Simulation summary

Formula & Space group & System & Theory & Remark & Surface energy γ [J/m^2] & measured \\
\hline
monoclinic Y$_{2}$O$_{3}$ & No. 12 & (001) face, 22.5 Å film & HISS & doubtful: it includes the strain energy of another functional's geometry & 2.54 & Y2O3 (monoclinic, C2/m): mean surface energy = 2.78 J/m² (surface enthalpy) \\
Ca2Pd3 & Cmce & (110) surface, 9.4 Å film & r²SCAN+rVV10 & - & 1.38 & - \\